- Mg2Cs2PSb [No. 99]: GGA-PBEsol (remark: without LO-TO splitting) ω_max(Γ) 289 cm-1